Calculated properties

CsSbS2 [No. 14]
functional: r2SCAN+rVV10 shifted to the HSE06 gap
refractive index in the long-wavelength limit: 2.38
high-frequency dielectric constant ε∞: 5.67
589 nm refractive index: 2.59
long-wavelength birefringence: 0.327
birefringence (λ = 589 nm): 0.472
constringence: 7.2